DFT results

HfSe3 in P21/m, P on Se's site, site 2e at 0.61 0.25 0.83 | r²SCAN+rVV10 with HSE06 band edges | zero-phonon transition energy for electron capture by the q = 0 defect: 0.52 eV | reorganization energy for electron capture by the q = 0 defect: 0.25 eV | mean phonon energy of the q → q − 1 electron-capture transition with q = 0: 19 meV | S (Huang–Rhys, lower bound) for e⁻ capture at q = 0: 13.5 | classical ΔE_b for nonradiative electron capture at charge 0: 0.07 eV
(10-10) Co2Ga3 surface in P-3m1, CoGa-terminated, with CoGa beneath | r²SCAN | work function Φ: 4.46 eV
(100) MgV6O15 surface in Cm, O-terminated, with O and Mg beneath | r²SCAN | work function Φ: 6.14 eV
(10-10) Zr6CuAs2 surface in P-62m, Zr-terminated, with As, Zr and Zr2Cu beneath | r²SCAN | average surface stress (f_xx + f_yy)/2 (positive in tension): 0.2 N/m